Calculated properties

Q: What does TASK give for V_Ga near the interface of Al2O3 with the As-terminated (001) face of In0.5Ga0.5As (8.3 Å into the In0.5Ga0.5As from interface 1, the upper As-terminated (001) face of In0.5Ga0.5As against Al2O3, site bonded to 4 As) (remark: one site in one model; the defect moves or rebonds away from this site; not converged with the cell's size; the same calculation in HSE06 missed its lab check)?
A: The transition level above valence band of In0.5Ga0.5As (+1/-3) is 0.45 eV.